Computed values

When an I interstitial defect (Iᵢ) in cubic Pt (Fm3̄m, cubic) (other low-energy I position, CN = 6 (Pt), 1.97 Å to the nearest regular Pt lattice site) is calculated with DFT-r2SCAN (remark: run without spin, though r2SCAN would give the crystal moments), the shortest I-Pt interatomic distance is 2.42 Å.